DFT results

the oxygen vacancy with an added hydrogen atom near the interface of amorphous Al2O3 deposited on β-Ga2O3(-201) (6.0 Å into β-Ga2O3 from interface 1) was studied in DFT-HSE06 (remark: one site in one model; the passivant doesn't stay bonded at the defect; its depth differs with its charge; not checked against measurements), where its binding energy (positive if bound) relative to interstitial H 4.3 Å into the β-Ga2O3 (Fermi level at the VBM of β-Ga2O3) equals -0.39 eV and its binding energy (positive if bound) relative to interstitial H 4.3 Å into the β-Ga2O3 (Fermi level at mid-gap of β-Ga2O3) equals -0.39 eV.